Computed values

Crystal	Space group	Case	Theory	Median mean free path of heat carriers [nm]	Median v_g of heat-carrying phonons [km/s]	Median τ of heat-carrying phonons [ps]
Ba5O15Ta4	P-3m1	temperature: 300 K	r2SCAN meta-GGA	13	2.4	6.4
AlLuO3	Pnma	temperature: 300 K	r2SCAN meta-GGA	90	3.2	25
Mg2MnO4	Cmmm	temperature: 600 K	r²SCAN+U	10	4.6	2.1
As2CaCd2	P-3m1	temperature: 300 K	r2SCAN meta-GGA	39	2.2	16
NbO5Ta	Cc	temperature: 600 K	r2SCAN meta-GGA	4.1	2.5	1.5
Pr2Be2GeO7	P-421m	at 300 K	r2SCAN meta-GGA	97	3.5	25
CoO6Sc2Ti	R3	temperature: 300 K	r²SCAN+U	50	4.0	10
Mg14MnNiO16	Pmmm	temperature: 600 K	r²SCAN+U	84	5.9	15